formula & system & theory & remark & result \\
\hline
gaseous Nb(SH) & name: (sulfanyl)niobium & ωB97M-V//ωB97X-D3(BJ) & a ground state's spin is unsure & Nb 5s share of the extra electron's orbital in the relaxed anion 84 %; share of the extra electron's orbital in the relaxed anion that lies outside the free atoms' occupied shells 10 %; root-mean-square radius of the extra electron's orbital in the relaxed anion 2.7 Å \\
gaseous NbOF & name: fluorooxoniobium & ωB97M-V//ωB97X-D3(BJ) & a ground state's spin is unsure & Nb 5s share of the extra electron's orbital in the relaxed anion 42 %; Nb 4d share of the extra electron's orbital in the relaxed anion 36 %; O 2p share of the extra electron's orbital in the relaxed anion 4 %; share of the extra electron's orbital in the relaxed anion that lies outside the free atoms' occupied shells 16 %; root-mean-square radius of the extra electron's orbital in the relaxed anion 1.9 Å \\
gaseous NbOBr & name: bromooxoniobium & ωB97M-V//ωB97X-D3(BJ) & - & Nb 5s share of the extra electron's orbital in the relaxed anion 50 %; Nb 4d share of the extra electron's orbital in the relaxed anion 28 %; O 2p share of the extra electron's orbital in the relaxed anion 6 %; share of the extra electron's orbital in the relaxed anion that lies outside the free atoms' occupied shells 14 %; root-mean-square radius of the extra electron's orbital in the relaxed anion 2.0 Å \\